Simulation summary

SnCuO2 (space group P4mm), sheet, 2 layers / PBE+D3(BJ) / mean distance to the nearest neighbour 2.027 Å / height between the outermost atoms 5.864 Å / mean spacing of the layers 4.318 Å
Br2CsK(11-20) surface (space group R-3m, rhombohedral), 7.4-Å-thick slab / GGA-PBE / mean distance to the nearest neighbour 3.380 Å / distance between the film's outermost nuclei 5.176 Å / shortest distance between two atoms 3.294 Å